magnesium diarsenate (Mg2As2O7) (P-1)
functional: rSCAN
ΔHf: -2.10 eV per atom

Ag2CuAu3 (P3m1)
functional: vdW-DF
remark: doubtful: it includes the strain energy of another functional's geometry
ΔHf: 0.07 eV per atom

RbIrS2 (P-3m1)
functional: DFT (PBEsol)
ΔHf: -0.72 eV per atom

sodium tetrahydroborate (NaBH4) (Cmcm)
functional: DFT (PBEsol)
ΔHf: -0.31 eV per atom
lab value: NaBH4 (Fm-3m): formation enthalpy -188.6 kJ/mol (298 K)

LaPtAuPb2 (P4/nmm)
functional: DFT (PBEsol)
ΔHf: -0.48 eV per atom

Sn2C (Fm-3m)
functional: RPA@r2SCAN
ΔHf: 1.39 eV per atom

BaIn4P2 (C2/m)
functional: HSE06 hybrid DFT
remark: doubtful: it includes the strain energy of another functional's geometry
ΔHf: -0.29 eV per atom

WGaCl6 (F-43m)
functional: vdW-DF3-opt1
ΔHf: -0.99 eV per atom